Compound, Space group, Case, Theory, Remark, Result
Ni3Cu3Ga2, Pmmm, -, r²SCAN, -, B0 178 GPa
Cs3SO4F, P-43m, -, r2SCAN+rVV10, -, E_f -2.28 eV atom⁻¹
Sc4Ag2MgAl, R-3m, "ε_[11-20] = +0.75%, uniaxial", r²SCAN, -, volume 20.8 Å^3/atom
K3SeO4F, I4/mcm, +2.25% shear deformation between [100] and [001], PBE0@PBE, -, calculated energy band gap 6.94 eV
FeCo2Ni5, Cmmm, -, BEEF-vdW, -, "near-Fermi-level density of states (DOS, window half-width ≈ 0.2 eV) 1.196 states/eV per atom; spin polarization around the Fermi energy -75.18 %; maximum local spin moment 2.645 μB"
gamma-trititanium pentaoxide, C2/c, "ε_[100] = -2.4%, uniaxial", PBEsol, -, "near-Fermi-level density of states (DOS, window half-width ≈ 0.4 eV) 0.673 states/eV per atom; strain-induced change in total energy 3.044 meV per atom; uniaxial stress σ (positive in tension) -3.806 GPa"
Zr5Ru4In, P4/mmm, "uniaxial ε_[100] = +2.4%, ε⊥ = 0", HSE06, -, strain-induced change in total energy 10.49 meV per atom; uniaxial stress σ (positive in tension) 7.500 GPa
C19H15NO6S4, P-1, at 0.5 GPa, HSE06+D3(BJ), doubtful: the cell isn't fully relaxed, min. optical phonon freq. at Γ (imag. as negative) 33.27 cm⁻¹
Cs3O4F, I4/mmm, -, SevenNet-0 (machine-learned potential), -, volume 25.9 Å^3/atom
Al4N2AsSb, P3m1, 5 GPa, PBEsol, -, volumetric strain -5.258 %
Ti2WSi3C6, P3m1, -, TASK, -, "near-Fermi-level density of states (DOS, window half-width ≈ 0.4 eV) 0.179 states/eV per atom"
Ti6CuTe2, P-62m, at the lattice parameters of Zr6CuTe2, PBEsol, -, "near-Fermi-level density of states (DOS, window half-width ≈ 0.2 eV) 1.037 states/eV per atom"